First-principles data

Within LDA, La2NiGa (R3m) is found to have a density of states within about 0.2 eV of the Fermi level of 0.958 states/eV per atom and a mean Fermi velocity of 2.763 10⁵ m/s.

Ta$_2$CoAl$_3$ (R$\bar{3}$m) (P = 10 GPa) was studied in LDA, where its density of states within about 0.2 eV of the Fermi level equals 0.730 states/eV per atom.

Co2NiAl2 (R3m) was studied in WC, where its density of states within about 0.2 eV of the Fermi level equals 0.959 states/eV per atom, its spin polarisation near the Fermi level equals -57.18 % and its largest spin moment on one atom equals 1.079 μB.

Within SCAN, CaIn2Si2 (P-3m1) is found to have a density of states within about 0.2 eV of the Fermi level of 0.109 states/eV per atom.

ZrTiC (Pmmn) was studied in PBEsol, where its density of states within about 0.2 eV of the Fermi level equals 0.692 states/eV per atom, its Drude plasma energy (mean over directions) equals 3.308 eV and its resistivity times mean free path, ρλ (mean over directions) equals 14.06 10⁻¹⁶ Ω m².

Within HSE06, Ta$_2$WMo (F$\bar{4}$3m) is found to have a density of states within about 0.2 eV of the Fermi level of 0.619 states/eV per atom and a mean Fermi velocity of 7.817 10⁵ m/s.

Within PBEsol, Sc$_3$CoAl$_3$Ga$_2$ (P$\bar{6}$2m) is found to have a density of states within about 0.2 eV of the Fermi level of 0.416 states/eV per atom, a shear modulus (Hill average) of 75.60 GPa, a Young's modulus (Hill average) of 182.7 GPa, an elastic constant C11 of 191.1 GPa, an elastic constant C12 of 50.41 GPa and an elastic constant C13 of 70.40 GPa.

RuRhNiAl$_3$ (P4mm) was studied in PBEsol, where its density of states within about 0.2 eV of the Fermi level equals 0.281 states/eV per atom, its shear modulus (Hill average) equals 113.0 GPa, its Young's modulus (Hill average) equals 285.2 GPa, its elastic constant C11 equals 326.8 GPa, its elastic constant C12 equals 135.2 GPa and its elastic constant C13 equals 128.9 GPa.

Within PBEsol+SOC, FeGaSi (F$\bar{4}$3m) is found to have a density of states within about 0.2 eV of the Fermi level of 0.783 states/eV per atom.

TaRu$_5$Si$_4$ (P4/mmm) was studied in r2SCAN (remark: doubtful), where its density of states within about 0.2 eV of the Fermi level equals 0.304 states/eV per atom.

Within LDA, ZrSnS$_3$Te (P3m1) is found to have a density of states within about 0.2 eV of the Fermi level of 0.167 states/eV per atom.

Y$_3$Ga (Pm$\bar{3}$m) was studied in AM05, where its density of states within about 0.2 eV of the Fermi level equals 1.208 states/eV per atom and its mean Fermi velocity equals 2.911 10⁵ m/s.

Within SOGGA, InCu (P6$_3$/mmc) (P = 5 GPa) is found to have a density of states within about 0.2 eV of the Fermi level of 0.426 states/eV per atom and a mean Fermi velocity of 10.50 10⁵ m/s.

Pd$_2$Si$_3$ (P6$_3$/mmc) was studied in AM05, where its density of states within about 0.2 eV of the Fermi level equals 0.274 states/eV per atom, its shear modulus (Hill average) equals 30.13 GPa, its Young's modulus (Hill average) equals 84.92 GPa, its elastic constant C11 equals 183.8 GPa, its elastic constant C12 equals 156.3 GPa and its elastic constant C13 equals 112.7 GPa.

Mo$_4$VRu (P4/mmm) was studied in LDA, where its density of states within about 0.2 eV of the Fermi level equals 0.969 states/eV per atom.

Within r²SCAN+D3(BJ), In$_3$Se$_2$S$_2$ (C2/m) ((001) plane strained biaxially by -4.5%) is found to have a density of states within about 0.2 eV of the Fermi level of 0.180 states/eV per atom, an energy relative to the unstrained cell of 35.82 meV/atom and a mean in-plane stress, positive in tension of -5.701 GPa.